In experiments on HfSiO4 (zircon type (hafnon), I41/amd), the density is 6.97 g/cm³ (synthetic). When HfSiO₄ (P321, no. 150) is calculated with DFT-r2SCAN, the crystallographic density D_x is 3.745 g cm⁻³, the average nearest-neighbour interatomic distance is 1.745 Å, the lattice constant a is 5.309 Å, the unit-cell parameter c is 9.830 Å and the average of the 4 shortest interatomic distances from the Hf site is 1.930 Å.